Simulation summary

formula	symmetry	case	functional	result	experiment
Ti2Sn3O10	Cmm2	-	r2SCAN	density 5.93 g/cm³; energy above competing phases 32 meV/atom; cohesive energy 5.59 eV/atom	-
hexagonal Na₂CdSn	P6₃/mmc	-	r2SCAN	density 4.26 g/cm³; energy above competing phases -57 meV/atom; cohesive energy 1.90 eV/atom; states at Fermi level 0.06 per eV per atom	-
orthorhombic MnRhGe	Ima2	-	r2SCAN	density 8.68 g/cm³; energy above competing phases -81 meV/atom; cohesive energy 4.71 eV/atom; states at Fermi level 0.37 per eV per atom	-
Fe2Co3Ga	P-3m1	-	r2SCAN	density 8.69 g/cm³; energy above competing phases 5 meV/atom; cohesive energy 4.62 eV/atom; states at Fermi level 0.19 per eV per atom	-
Ca2PdGa3	Imm2	no spin	r2SCAN	density 5.06 g/cm³; cohesive energy 3.44 eV/atom; states at Fermi level 0.452 per eV per atom	-
monoclinic Zr₅As₂Te₄	C2/m	-	r²SCAN+rVV10	density 6.80 g/cm³; energy above competing phases -7 meV/atom; cohesive energy 5.37 eV/atom; states at Fermi level 0.57 per eV per atom	-
tetragonal CaScMn₄Si₄	P4/mmm	-	r2SCAN	density 4.20 g/cm³; energy above competing phases 39 meV/atom; cohesive energy 4.27 eV/atom; states at Fermi level 0.59 per eV per atom	-
KBePO4	Pna21	-	r2SCAN	density 2.72 g/cm³; energy above competing phases -85 meV/atom; cohesive energy 5.47 eV/atom	-
monoclinic LaAsP₄	P2₁/m	-	r²SCAN+rVV10	density 4.12 g/cm³; energy above competing phases 9 meV/atom; cohesive energy 4.25 eV/atom	-
orthorhombic Mn₂CoGe	Imm2	-	r2SCAN	density 7.65 g/cm³; energy above competing phases 92 meV/atom; cohesive energy 3.90 eV/atom; states at Fermi level 0.56 per eV per atom	-
orthorhombic KClO₄	Pnma	-	r2SCAN	density 2.57 g/cm³; energy above competing phases 28 meV/atom; cohesive energy 2.99 eV/atom	density 2.524 g/cm³ (284 K)
La2AlTe	Cmcm	-	r²SCAN+rVV10	density 5.60 g/cm³; energy above competing phases 36 meV/atom; cohesive energy 4.80 eV/atom; states at Fermi level 0.54 per eV per atom	-
tetragonal Ti₂VPd	P4/mmm	-	r2SCAN	density 6.84 g/cm³; energy above competing phases 0 meV/atom; cohesive energy 4.88 eV/atom; states at Fermi level 0.84 per eV per atom	-
orthorhombic Ba₂La₄CuPtO₁₀	Cmmm	-	r²SCAN+U+rVV10	density 7.52 g/cm³; energy above competing phases 0 meV/atom	-
hexagonal Sr₃TlN	P6₃/mmc	-	r²SCAN+rVV10	density 5.24 g/cm³; energy above competing phases 18 meV/atom; cohesive energy 3.24 eV/atom; states at Fermi level 0.17 per eV per atom	-
tetragonal Th₃Ni₂B₂C₃	I4/mmm	-	r2SCAN	density 10.01 g/cm³; energy above competing phases 7 meV/atom; cohesive energy 6.77 eV/atom; states at Fermi level 0.44 per eV per atom	-